According to PBE0-D3(BJ), gaseous BH2(NCO) has a distance from the central B to the ligand H atom of 1.192 Å, a distance from the central B to the ligand N atom of 1.404 Å, a q(B) of the central atom, IAO of 0.12 e and a net atomic charge of the central boron atom by Bader partitioning of 2.03 e. At the ωB97X-D3(BJ) level, gaseous BH2(OiPr)⁺ (doublet, cation of: isopropoxyborane) shows a B–H distance (center to ligand) of 1.221 Å, a r(B-O) of 1.287 Å, an angle H-B-H of 117 °, a minimum H-B-O angle of 121 ° and a maximum H–B–O valence angle of 122 °. At the ωB97X-D3(BJ) level, gaseous BH3 (name: borane) shows a B–H distance (center to ligand) of 1.194 Å and an angle H-B-H of 120 °.